Relaxed structures from a DFT study of Bi on As's site at the As core of the Frank partial of vacancy type in GaAs (F-43m)

They can include metastable forms and reference structures, such as a clean host or a free molecule. Learned potentials proposed many of the starting structures, and made any amorphous part.

The defect in the dipole's cell (As307BiGa308), relaxed in r2SCAN:
616
Lattice="21.3215 -21.2769 -1.8854 20.0624 21.2769 1.9412 0 0 16.0337" pbc="T T T"
Ga 26.29 -11.038 0.03
As 26.293 -8.579 0.033
Ga 28.537 -7.603 0.008
As 33.069 -7.445 0.031
Ga 7.865 -6.645 0.041
As 28.511 -5.196 0.022
Ga 24.01 -4.542 0.042
As 7.914 -4.176 0.027
Ga 30.556 -3.874 0.036
As 35.28 -3.732 0.05
Ga 10.278 -3.623 -0.032
Ga 3.351 -2.958 0.028
As 24.104 -2.108 0.039
Ga 29.542 -1.693 0.035
Ga 26.365 -1.22 0.022
As 3.492 -0.473 0.039
As 37.71 -0.355 0.049
As 19.104 -18.343 0.091
Ga 21.49 -17.58 0.093
As 21.583 -15.117 0.072
Ga 23.94 -14.337 0.06
Ga 16.946 -14.103 0.077
As 23.971 -11.874 0.051
As 17.003 -11.639 0.07
Ga 19.348 -10.95 0.065
Ga 12.43 -10.407 0.077
As 19.381 -8.501 0.062
As 12.447 -7.953 0.088
Ga 21.702 -7.754 0.053
Ga 14.817 -7.4 0.057
Ga 35.274 -6.258 0.051
As 21.71 -5.309 0.053
As 14.852 -4.971 0.057
Ga 17.195 -4.332 0.066
Ga 37.639 -2.85 0.055
As 17.251 -1.914 0.088
Ga 19.563 -1.174 0.068
Ga 12.704 -0.608 0.098
Ga 14.96 2.112 0.225
As 12.604 1.722 0.888
Ga 9.479 7.591 1.816
As 7.367 6.187 1.945
As 14.091 7.69 1.933
As 9.528 10.051 1.866
Ga 11.684 11.344 1.912
Ga 27.458 -14.289 2.04
As 27.477 -11.785 2.041
Ga 29.687 -10.608 2.013
As 29.759 -8.145 2.031
Ga 25.152 -7.764 2.04
Ga 31.893 -6.776 2.04
As 25.152 -5.313 2.042
Ga 27.409 -4.378 2.027
As 31.889 -4.266 2.041
As 4.501 -3.84 2.031
Ga 6.889 -3.178 2.029
Ga 34.056 -2.932 2.047
As 27.728 -1.948 2.03
Ga 22.997 -1.247 2.048
As 7.161 -0.667 2.013
As 34.066 -0.305 2.04
Ga 4.807 0.314 2.019
Ga 31.875 0.994 2.029
As 22.992 1.18 2.044
Ga 25.298 1.957 2.032
As 4.97 2.816 2.011
As 32.157 3.477 2.021
Ga 7.381 3.61 2.012
Ga 34.541 4.031 2.023
As 25.304 4.363 2.022
As 18.546 4.523 2.043
Ga 27.649 4.929 2.019
Ga 20.833 5.303 2.025
As 34.652 6.517 2.012
As 27.726 7.362 2.004
As 20.847 7.743 1.992
Ga 30.104 7.864 2.007
Ga 23.16 8.481 1.996
Ga 16.339 8.601 1.963
As 30.124 10.32 1.998
As 23.187 10.924 1.982
As 16.313 11.04 1.951
Ga 25.527 11.604 1.988
Ga 18.618 11.873 1.964
As 25.562 14.051 1.977
As 18.639 14.327 1.955
Ga 20.978 15.106 1.965
As 21.043 17.565 1.958
As 22.677 -18.408 2.102
Ga 17.936 -17.491 2.093
As 25.117 -15.147 2.068
As 18.063 -15.013 2.08
Ga 20.423 -14.278 2.077
As 20.481 -11.815 2.068
As 13.548 -11.338 2.07
Ga 22.816 -11.045 2.057
Ga 15.901 -10.721 2.073
As 22.843 -8.586 2.054
As 15.925 -8.272 2.073
As 8.958 -7.57 2.054
Ga 18.271 -7.625 2.067
Ga 11.309 -6.969 2.063
As 18.298 -5.189 2.071
As 11.324 -4.487 2.069
Ga 20.61 -4.454 2.06
Ga 13.736 -4.136 2.062
As 20.692 -2.018 2.062
As 13.717 -1.744 2.067
Ga 16.09 -1.084 2.08
Ga 38.95 0.454 2.051
As 16.259 1.309 2.1
Ga 18.526 2.093 2.064
Ga 14.146 5.304 2.086
Bi 11.557 4.608 2.498
As 12.752 1.448 3.427
As 10.814 6.979 3.741
Ga 12.877 8.308 3.92
As 12.893 10.736 3.927
As 15.149 14.258 3.944
As 17.503 17.601 3.948
As 19.968 20.876 3.948
Ga 26.277 -11.036 4.046
As 26.284 -8.576 4.047
As 12.449 -7.941 4.044
Ga 28.514 -7.571 4.029
As 33.072 -7.454 4.047
As 28.497 -5.174 4.038
Ga 24.013 -4.543 4.049
Ga 30.554 -3.871 4.042
Ga 3.352 -2.963 4.028
Ga 29.54 -1.691 4.018
Ga 26.368 -1.224 4.045
As 3.499 -0.478 4
Ga 1.16 0.396 3.996
As 30.536 0.503 4.038
Ga 35.359 0.516 4.036
As 26.4 1.155 4.045
Ga 21.866 2.02 4.049
Ga 15.048 2.106 4.038
As 35.617 3.047 4.031
Ga 3.745 3.652 3.994
As 28.738 4.12 4.042
As 21.921 4.454 4.037
Ga 31.125 4.48 4.037
Ga 24.226 5.195 4.042
As 31.212 6.937 4.016
Ga 33.575 7.48 4.019
As 24.273 7.624 4.001
As 17.44 7.78 3.985
Ga 26.613 8.277 3.987
Ga 19.735 8.587 3.998
As 26.642 10.71 3.986
As 19.749 11.035 3.975
Ga 29.016 11.248 3.999
Ga 15.133 11.783 3.954
Ga 22.075 11.796 3.983
As 22.118 14.252 3.972
Ga 24.471 14.965 3.982
Ga 17.467 15.133 3.957
Ga 19.871 18.4 3.957
As 19.105 -18.344 4.101
Ga 21.491 -17.583 4.106
As 21.58 -15.12 4.085
Ga 23.935 -14.341 4.076
Ga 16.944 -14.108 4.082
As 23.963 -11.876 4.064
As 17.002 -11.644 4.075
Ga 19.348 -10.952 4.072
Ga 12.437 -10.395 4.059
As 19.382 -8.502 4.069
Ga 21.704 -7.756 4.059
Ga 14.815 -7.379 4.084
Ga 7.857 -6.641 4.058
Ga 35.275 -6.259 4.059
As 21.713 -5.311 4.061
As 14.842 -4.944 4.093
Ga 17.192 -4.33 4.076
As 7.898 -4.169 4.062
As 35.28 -3.733 4.05
Ga 37.638 -2.849 4.063
As 24.105 -2.11 4.053
As 17.251 -1.911 4.067
Ga 19.564 -1.168 4.056
Ga 12.727 -0.843 4.136
As 37.709 -0.353 4.053
As 19.568 1.263 4.091
As 8.5 2.559 4.075
As 15.205 4.5 4.09
Ga 17.461 5.345 4.059
Ga 10.268 -3.653 4.177
Ga 8.216 0.068 4.152
Ga 10.956 2.894 4.431
As 10.353 -1.235 4.814
Ga 28.615 1.831 4.799
Ga 9.533 7.397 5.809
As 7.345 6.157 5.909
As 13.993 7.532 5.937
As 9.579 9.927 5.856
Ga 11.682 11.329 5.931
As 27.486 -11.796 6.041
Ga 29.703 -10.632 5.972
As 29.766 -8.161 6.015
Ga 31.889 -6.767 6.043
Ga 27.406 -4.367 6.045
As 31.887 -4.257 6.049
As 4.464 -3.857 6.042
As 27.746 -1.941 6.044
As 34.127 -0.335 6.049
Ga 4.659 0.334 6.032
Ga 31.935 0.874 6.039
Ga 25.225 1.917 6.039
As 4.936 2.82 6.005
As 32.154 3.413 6.029
Ga 7.351 3.602 6.034
Ga 34.526 4.021 6.034
As 25.346 4.345 6.028
Ga 27.675 5.064 6.024
Ga 20.825 5.294 6.047
As 34.649 6.509 6.025
As 27.712 7.46 6.011
As 20.86 7.736 5.998
Ga 30.108 7.883 6.014
Ga 16.252 8.517 5.98
Ga 23.171 8.482 6.003
As 30.133 10.335 6.006
As 23.189 10.923 5.989
As 16.283 10.981 5.962
Ga 25.532 11.583 5.996
Ga 18.592 11.844 5.975
As 25.56 14.036 5.989
As 18.626 14.307 5.963
Ga 20.968 15.095 5.972
As 21.041 17.557 5.962
As 22.683 -18.407 6.116
Ga 17.932 -17.49 6.101
As 25.131 -15.146 6.079
As 18.058 -15.011 6.089
Ga 20.417 -14.276 6.086
Ga 27.487 -14.306 6.051
As 20.477 -11.813 6.077
As 13.538 -11.317 6.077
Ga 22.811 -11.041 6.067
Ga 15.899 -10.734 6.079
As 22.84 -8.583 6.064
As 15.927 -8.29 6.077
Ga 25.148 -7.758 6.052
As 8.973 -7.577 6.06
Ga 18.27 -7.631 6.075
Ga 11.358 -7.099 6.077
As 25.151 -5.307 6.054
As 18.293 -5.196 6.077
As 11.412 -4.673 6.084
Ga 20.606 -4.461 6.066
Ga 13.751 -4.032 6.104
Ga 6.831 -3.183 6.068
Ga 34.071 -2.947 6.056
As 20.664 -2.026 6.068
As 13.867 -1.593 6.15
Ga 22.975 -1.258 6.055
Ga 16.212 -1.04 6.088
As 6.912 -0.658 6.097
Ga 38.958 0.452 6.059
As 22.948 1.169 6.051
As 16.07 1.364 6.138
Ga 18.401 2.107 6.082
As 18.53 4.533 6.08
Ga 13.902 5.083 6.058
As 12.134 3.412 6.464
As 10.384 -1.195 7.339
Ga 28.615 1.833 7.272
As 10.691 6.883 7.847
Ga 12.829 8.204 7.937
As 12.873 10.667 7.936
Ga 26.282 -11.034 8.046
Ga 28.528 -7.592 8.028
As 28.505 -5.187 8.042
As 7.916 -4.179 8.05
Ga 10.28 -3.625 7.985
Ga 3.35 -2.959 8.047
Ga 26.365 -1.218 8.038
Ga 8.336 0.202 7.962
Ga 1.155 0.397 8.035
As 30.535 0.505 8.038
As 26.401 1.161 8.034
As 8.58 2.825 8.047
As 35.615 3.044 8.038
Ga 3.757 3.654 8.009
As 28.739 4.127 8.011
As 21.934 4.45 8.044
Ga 31.127 4.482 8.017
Ga 24.235 5.193 8.017
As 31.212 6.939 8.017
Ga 33.572 7.494 8.023
As 24.272 7.623 8.013
As 17.449 7.78 7.981
Ga 26.612 8.274 8.033
Ga 19.743 8.583 7.992
As 26.639 10.706 8.012
As 19.748 11.03 7.981
Ga 29.011 11.245 8.009
Ga 15.11 11.757 7.957
Ga 22.072 11.79 7.99
As 15.141 14.244 7.952
As 22.108 14.244 7.98
Ga 24.457 14.952 7.987
Ga 17.462 15.127 7.964
As 17.503 17.599 7.955
Ga 19.876 18.401 7.965
As 19.992 20.879 7.956
As 19.099 -18.344 8.107
Ga 21.482 -17.579 8.109
As 21.578 -15.117 8.089
Ga 23.933 -14.335 8.077
Ga 16.946 -14.103 8.094
As 23.965 -11.872 8.067
As 17.002 -11.639 8.087
Ga 19.347 -10.95 8.082
Ga 12.431 -10.407 8.094
As 26.288 -8.575 8.051
As 19.381 -8.501 8.08
As 12.448 -7.953 8.107
Ga 21.702 -7.754 8.07
Ga 14.817 -7.4 8.077
As 33.068 -7.449 8.05
Ga 7.865 -6.647 8.06
Ga 35.274 -6.261 8.069
As 21.71 -5.309 8.07
As 14.853 -4.971 8.081
Ga 24.009 -4.541 8.058
Ga 17.196 -4.333 8.084
Ga 30.553 -3.87 8.054
As 35.28 -3.734 8.067
Ga 37.638 -2.852 8.072
As 24.104 -2.107 8.056
As 17.251 -1.914 8.107
Ga 29.54 -1.689 8.055
Ga 19.565 -1.175 8.086
Ga 12.709 -0.606 8.105
As 3.491 -0.474 8.059
As 37.709 -0.356 8.065
Ga 35.359 0.514 8.061
As 19.575 1.256 8.056
Ga 21.871 2.016 8.057
As 15.115 4.52 8.107
Ga 17.392 5.351 8.078
Ga 14.971 2.115 8.234
Ga 10.712 4.387 8.175
As 12.619 1.727 8.87
Ga 9.469 7.58 9.813
As 14.092 7.655 9.941
As 9.527 10.041 9.896
Ga 11.683 11.339 9.93
Ga 29.676 -10.598 10.026
As 29.755 -8.137 10.046
Ga 27.405 -4.372 10.046
As 4.504 -3.838 10.048
Ga 6.893 -3.17 10.048
As 27.726 -1.943 10.049
As 7.171 -0.656 10.037
Ga 4.809 0.317 10.036
Ga 31.876 0.996 10.047
Ga 25.3 1.957 10.049
As 4.962 2.819 10.026
As 32.158 3.478 10.038
Ga 7.37 3.61 10.036
Ga 34.542 4.031 10.04
As 25.31 4.363 10.039
Ga 27.653 4.929 10.036
Ga 20.83 5.304 10.041
As 7.356 6.189 9.958
As 34.652 6.517 10.029
As 27.727 7.362 10.021
As 20.847 7.742 10.009
Ga 30.105 7.864 10.024
Ga 23.161 8.48 10.013
Ga 16.337 8.583 9.979
As 30.125 10.32 10.015
As 23.187 10.923 9.999
As 16.307 11.025 9.967
Ga 25.527 11.603 10.005
Ga 18.612 11.864 9.981
As 25.562 14.05 9.994
As 18.635 14.32 9.972
Ga 20.975 15.102 9.982
As 21.042 17.562 9.975
As 22.667 -18.408 10.114
Ga 17.935 -17.491 10.111
As 25.112 -15.146 10.082
As 18.062 -15.013 10.098
Ga 20.422 -14.278 10.095
Ga 27.452 -14.284 10.051
As 20.479 -11.815 10.085
As 27.47 -11.78 10.056
As 13.548 -11.338 10.088
Ga 22.814 -11.044 10.075
Ga 15.901 -10.72 10.091
As 22.841 -8.586 10.072
As 15.925 -8.271 10.093
Ga 25.149 -7.762 10.059
As 8.96 -7.571 10.071
Ga 18.272 -7.625 10.085
Ga 11.31 -6.968 10.081
Ga 31.892 -6.774 10.056
As 25.15 -5.311 10.06
As 18.298 -5.189 10.089
As 11.326 -4.484 10.087
Ga 20.611 -4.455 10.077
As 31.888 -4.265 10.057
Ga 13.736 -4.121 10.083
Ga 34.056 -2.932 10.064
As 20.692 -2.019 10.08
As 13.709 -1.727 10.091
Ga 22.998 -1.248 10.065
Ga 16.086 -1.08 10.097
As 34.066 -0.305 10.057
Ga 38.947 0.453 10.067
As 22.994 1.179 10.062
As 16.264 1.312 10.113
Ga 18.529 2.092 10.08
As 18.542 4.522 10.058
Ga 13.996 5.26 10.135
As 11.57 4.75 10.556
As 12.755 1.476 11.388
As 10.845 6.887 11.687
Ga 12.895 8.28 11.923
As 12.889 10.714 11.941
Ga 28.509 -7.567 12.044
Ga 3.35 -2.963 12.043
Ga 29.539 -1.689 12.029
As 3.495 -0.479 12.012
Ga 1.157 0.395 12.01
Ga 15.042 2.105 12.047
As 35.616 3.047 12.049
Ga 3.731 3.653 12.004
As 21.927 4.452 12.047
As 31.212 6.938 12.034
Ga 33.576 7.48 12.037
As 24.274 7.624 12.018
As 17.44 7.778 12.003
Ga 26.614 8.277 12.004
Ga 19.736 8.585 12.014
As 26.643 10.71 12.003
As 19.748 11.033 11.992
Ga 29.017 11.247 12.016
Ga 15.13 11.77 11.97
Ga 22.074 11.796 12
As 15.147 14.249 11.961
As 22.119 14.252 11.989
Ga 24.472 14.966 11.999
Ga 17.465 15.128 11.973
As 17.501 17.597 11.965
Ga 19.868 18.397 11.973
As 19.964 20.874 11.964
As 19.105 -18.344 12.119
Ga 21.491 -17.583 12.123
As 21.58 -15.12 12.102
Ga 23.936 -14.341 12.093
Ga 16.944 -14.109 12.1
As 23.961 -11.876 12.081
As 17.003 -11.645 12.092
Ga 19.348 -10.952 12.09
Ga 26.275 -11.036 12.063
Ga 12.438 -10.394 12.076
As 26.282 -8.576 12.064
As 19.382 -8.502 12.087
As 12.45 -7.94 12.061
Ga 21.704 -7.756 12.078
As 33.074 -7.458 12.058
Ga 14.815 -7.375 12.101
Ga 7.858 -6.641 12.074
Ga 35.276 -6.261 12.074
As 21.713 -5.311 12.079
As 28.495 -5.17 12.055
As 14.841 -4.939 12.111
Ga 24.013 -4.543 12.068
Ga 17.191 -4.328 12.094
As 7.901 -4.168 12.076
Ga 30.553 -3.869 12.059
As 35.28 -3.734 12.066
Ga 37.637 -2.85 12.079
As 24.105 -2.11 12.072
As 17.249 -1.909 12.083
Ga 19.562 -1.168 12.073
Ga 26.367 -1.223 12.064
As 37.708 -0.354 12.07
As 30.536 0.504 12.055
Ga 35.358 0.516 12.053
As 26.4 1.156 12.064
As 19.567 1.262 12.109
Ga 21.865 2.019 12.066
As 8.555 2.61 12.056
As 28.739 4.12 12.06
As 15.173 4.499 12.095
Ga 31.126 4.48 12.055
Ga 24.23 5.195 12.057
Ga 17.435 5.345 12.058
Ga 10.269 -3.646 12.192
Ga 12.711 -0.798 12.155
Ga 8.246 0.108 12.159
Ga 11.042 3.063 12.239
As 10.352 -1.228 12.832
Ga 28.615 1.831 12.817
Ga 9.538 7.37 13.799
As 9.587 9.911 13.841
As 7.341 6.15 13.914
Ga 11.686 11.323 13.942
Ga 29.709 -10.645 13.97
As 29.77 -8.169 14.019
Ga 4.656 0.334 14.041
As 4.924 2.818 14.003
As 32.154 3.413 14.047
Ga 7.335 3.595 14.007
As 25.346 4.345 14.045
Ga 27.675 5.063 14.042
As 34.649 6.509 14.043
As 13.994 7.523 13.954
As 27.712 7.46 14.029
As 20.86 7.735 14.015
Ga 30.108 7.883 14.032
Ga 16.252 8.513 13.998
Ga 23.171 8.483 14.019
As 30.133 10.335 14.024
As 23.189 10.923 14.006
As 16.282 10.978 13.98
Ga 25.533 11.584 14.012
Ga 18.591 11.842 13.992
As 25.562 14.037 14.006
As 18.626 14.305 13.98
Ga 20.968 15.094 13.989
As 21.04 17.557 13.978
As 22.689 -18.406 14.131
Ga 17.934 -17.49 14.119
As 25.138 -15.148 14.094
As 18.06 -15.011 14.107
Ga 20.419 -14.277 14.104
Ga 27.497 -14.311 14.067
As 20.478 -11.814 14.095
As 27.49 -11.801 14.054
As 13.538 -11.317 14.094
Ga 22.812 -11.042 14.085
Ga 15.899 -10.734 14.095
As 22.841 -8.584 14.082
As 15.927 -8.291 14.092
Ga 25.149 -7.759 14.07
As 8.973 -7.576 14.076
Ga 18.27 -7.63 14.092
Ga 11.358 -7.096 14.093
Ga 31.891 -6.771 14.054
As 25.152 -5.308 14.072
As 18.293 -5.196 14.093
As 11.411 -4.668 14.1
Ga 20.606 -4.46 14.083
Ga 27.407 -4.369 14.065
As 31.888 -4.259 14.063
Ga 13.748 -4.019 14.118
As 4.465 -3.853 14.056
Ga 6.832 -3.176 14.075
Ga 34.071 -2.948 14.071
As 20.663 -2.026 14.085
As 27.746 -1.942 14.064
Ga 22.974 -1.258 14.073
Ga 16.208 -1.037 14.104
As 6.914 -0.647 14.088
As 34.127 -0.335 14.066
Ga 38.958 0.452 14.076
Ga 31.935 0.873 14.057
As 22.946 1.169 14.069
Ga 25.224 1.917 14.057
Ga 18.393 2.107 14.097
Ga 34.526 4.021 14.052
As 18.533 4.532 14.07
Ga 13.9 5.074 14.08
Ga 20.827 5.293 14.05
As 13.86 -1.576 14.162
As 16.059 1.365 14.154
As 12.119 3.408 14.369
Ga 28.615 1.832 15.29
As 10.38 -1.191 15.357
As 10.677 6.886 15.851
Ga 12.827 8.199 15.948
Ga 8.318 0.19 15.964
As 8.528 2.803 16.022
Ga 3.766 3.653 16.022
As 28.738 4.126 16.029
Ga 10.616 4.355 15.983
Ga 31.126 4.481 16.035
Ga 24.231 5.194 16.032
As 31.212 6.939 16.035
Ga 33.572 7.494 16.041
As 24.271 7.623 16.029
As 17.449 7.78 16.001
Ga 26.611 8.274 16.049
Ga 19.742 8.585 16.009
As 12.872 10.665 15.952
As 26.639 10.706 16.028
As 19.75 11.032 15.998
Ga 29.011 11.246 16.026
Ga 15.109 11.758 15.974
Ga 22.074 11.792 16.006
As 15.141 14.245 15.968
As 22.11 14.246 15.997
Ga 24.459 14.955 16.003
Ga 17.462 15.128 15.98
As 17.503 17.599 15.972
Ga 19.876 18.401 15.981
As 19.991 20.879 15.972
Ga 1.157 0.398 16.05
As 30.534 0.503 16.055
Ga 35.36 0.514 16.078
As 26.401 1.16 16.051
As 19.57 1.257 16.072
Ga 21.867 2.018 16.073
As 35.617 3.044 16.056
As 15.166 4.512 16.091
As 21.928 4.451 16.056
Ga 17.428 5.348 16.076
